DFT results

YNi2B2C (100) surface (space group I4/mmm), 7.0-Å-thick slab by r2SCAN → surface energy per unit area 2.4 J m⁻²
WSeO6 (space group R-3) by r2SCAN → average volume per atom 11 Å³ per atom